DFT results

monoclinic CoNi3Te8 in C2/m by r2SCAN+rVV10 → width of the hyperbolic region 0.00 eV, absorptive part ε_2 of the interband dielectric function averaged from 800 to 2500 nm 36